Computed values

Within DFT-r2SCAN, Ba₅Ga₂In₃Sn (space group P6̄m2) is found to have a gallium 4s occupation number per atom of 1.4, a band center ε_4s − EF of occupied Ga states of -5.42 eV, a gallium 4p occupation number per atom of 2.7, a band center ε_4p − EF of occupied Ga states of -1.67 eV, a tin 5s occupation number per atom of 1.7 and a band center ε_5s − EF of occupied Sn states of -6.22 eV.

BiCl₆CsK₂ (space group C2/c) was studied in r²SCAN+rVV10, where its bismuth 6p occupation number per atom equals 1.8, its chlorine 3p occupation number per atom equals 5.6 and its VBM-referenced center of mass of the occupied Cl 3p partial DOS equals -1.60 eV.

Within DFT-r2SCAN, Ba2Au3Al4Si (space group P-4m2) is found to have a silicon 3p occupation number per atom of 3.1 and a band center ε_3p − EF of occupied Si states of -3.14 eV.

Within DFT-r2SCAN, Al₃C₃Cr₂Nb₄ (space group C2/c) is found to have a niobium 4d occupation number per atom of 4.2, a band center ε_4d − EF of occupied Nb states of -3.26 eV, a chromium 3d occupation number per atom of 5.0, a band center ε_3d − EF of occupied Cr states of -2.39 eV, an aluminum 3p occupation number per atom of 2.2 and a band center ε_3p − EF of occupied Al states of -3.23 eV.

Within DFT-r2SCAN, Ce₂Ni₃OsSi₄ (space group P4̄m2) is found to have a cerium 5d occupation number per atom of 2.6, a band center ε_5d − EF of occupied Ce states of -2.97 eV, a cerium 4f occupation number per atom of 1.1, a band center ε_4f − EF of occupied Ce states of -0.67 eV, a nickel 3d occupation number per atom of 8.8 and a band center ε_3d − EF of occupied Ni states of -2.47 eV.

Within r²SCAN+rVV10, K₃LaTe₆U₂ (space group C2/m) is found to have a potassium 3p occupation number per atom of 6.0, a VBM-referenced center of mass of the occupied K 3p partial DOS of -14.71 eV, a lanthanum 5d occupation number per atom of 1.8, a lanthanum 4f occupation number per atom of 0.2, a VBM-referenced center of mass of the occupied La 4f partial DOS of -2.04 eV and a uranium 6d occupation number per atom of 2.0.

Cl₄LiV (space group P1̄) was studied in r²SCAN+U+rVV10, where its vanadium 3d occupation number per atom equals 3.4, its VBM-referenced center of mass of the occupied V 3d partial DOS equals -2.01 eV, its chlorine 3p occupation number per atom equals 5.5 and its VBM-referenced center of mass of the occupied Cl 3p partial DOS equals -2.61 eV.

As₄Ba₂MnPd₃ (space group P4̄m2) was studied in DFT-r2SCAN, where its barium 5p occupation number per atom equals 6.0, its band center ε_5p − EF of occupied Ba states equals -13.28 eV, its manganese 3d occupation number per atom equals 5.5, its band center ε_3d − EF of occupied Mn states equals -3.39 eV, its palladium 4d occupation number per atom equals 9.3 and its band center ε_4d − EF of occupied Pd states equals -3.12 eV.